| Crystal | System | Method | Remark | Result |
|---|---|---|---|---|
| B2H6 adsorbed on bare Pt(111) | coverage 0.94 per nm², reacted: split into B2H3 (on Pt) and 3 × H (on Pt), 4 B-H bonds opened | r2SCAN+rVV10 | - | net Bader charge on the adsorbate's original atoms 0.61 e; work function change on adsorption -0.36 eV |
| XeF₂ adsorbate on the clean (0001) surface of ruthenium | coverage 0.99 per nm², reacted: split into Xe (on Ru) and 2 × F (on Ru), 2 Xe-F bonds opened | r2SCAN+rVV10 | - | net Bader charge on the adsorbate's original atoms -1.27 e; work function change on adsorption -0.34 eV |
| SiH₂Cl₂ adsorbate on the clean (111) surface of iridium | coverage 0.98 per nm², reacted: split into SiCl2 (on Ir) and 2 × H (on Ir), 2 Si-H bonds opened | r2SCAN+rVV10 | - | net Bader charge on the adsorbate's original atoms 0.79 e; work function change on adsorption -0.25 eV |
| SiH₂Cl₂ adsorbate on the clean (111) surface of rhodium | coverage 1.01 per nm², reacted: split into SiCl2 (on Rh) and 2 × H (on Rh), 2 Si-H bonds opened | r2SCAN+rVV10 | - | net Bader charge on the adsorbate's original atoms 0.32 e; work function change on adsorption 0.04 eV |
| GeH₄ adsorbate on the clean (110) surface of tungsten | coverage 0.88 per nm², reacted: split into GeH (on W) and 3 × H (on W), 3 Ge-H bonds opened | r2SCAN+rVV10 | - | net Bader charge on the adsorbate's original atoms -1.86 e; work function change on adsorption -0.18 eV |
| Si₂H₆ adsorbate on the clean (110) surface of tantalum | coverage 0.81 per nm², reacted: split into Si2H2 (on Ta) and 4 × H (on Ta), 4 Si-H bonds opened | r2SCAN+rVV10 | some Bader basins are ill defined | net Bader charge on the adsorbate's original atoms -3.39 e |
| GeCl₄ adsorbate on the clean (110) surface of molybdenum | coverage 0.89 per nm², reacted: split into Ge (on Mo) and 4 × Cl (on Mo), 4 Ge-Cl bonds opened | r2SCAN+rVV10 | - | net Bader charge on the adsorbate's original atoms -2.85 e; work function change on adsorption -0.09 eV |
| NF3 adsorbed on bare cubic TaN(100), distorted | coverage 0.65 per nm², reacted: split into N (on Ta) and 3 × F (on Ta), 3 F-N bonds opened | r2SCAN+rVV10 | the thin slab distorts; the surface is metastable, as it has a lower form | net Bader charge on the adsorbate's original atoms -3.43 e; work function change on adsorption 0.93 eV |